DFT results

| formula | space group | case | method | remark | result |
|---|---|---|---|---|---|
| beta-carborundum | - | copper dopant on a silicon site, neutral defect with 3 unpaired electrons, concentration 1 × 10²⁰ cm⁻³ | PBEsol (partly with r2SCAN force constants) + T-matrix and Boltzmann transport | the same calculation in r2SCAN missed its lab check; leaves out scattering by the defect's spin or reorientation; from a small supercell, whose images affect the defect strongly | mean phonon-defect scattering rate τ⁻¹ at 2 THz from the force-constant perturbation V_K alone 0.11 ns⁻¹; mean phonon-defect scattering rate τ⁻¹ at 3 THz from the force-constant perturbation V_K alone 0.59 ns⁻¹; mean phonon-defect scattering rate τ⁻¹ at 4 THz from the force-constant perturbation V_K alone 2.1 ns⁻¹; mean phonon-defect scattering rate τ⁻¹ at 6 THz from the force-constant perturbation V_K alone 23 ns⁻¹; mean phonon-defect scattering rate τ⁻¹ at 8 THz from the force-constant perturbation V_K alone 120 ns⁻¹; mean phonon-defect scattering rate τ⁻¹ at 12 THz from the force-constant perturbation V_K alone 90 ns⁻¹ |
| beta-Ga2O3 | C2/m | Nb on Ga's site, octahedral Ga site, charge +2, no free-carrier scattering, 1e20 defects/cm³ | HSE06 (partly with r2SCAN force constants) + T-matrix and Boltzmann transport | the same calculation in r2SCAN missed its lab check on dopants that give free carriers; the defect's scattering is probably a little low; the longest shear waves are probably too slow | mean phonon-defect scattering rate τ⁻¹ at 1 THz from the force-constant perturbation V_K alone 0.97 ns⁻¹ |